compound; symmetry; system; method; remark; γ_surf [J m⁻²]
Cd1 Sb2(0001) surface; P-3m1, trigonal; film thickness 21.9 Å; DFT (LDA); doubtful: it includes the strain energy of another functional's geometry; 0.89
TiCoAl4; Amm2; (010) surface, 9.8 Å film; DFT-r2SCAN; -; 1.71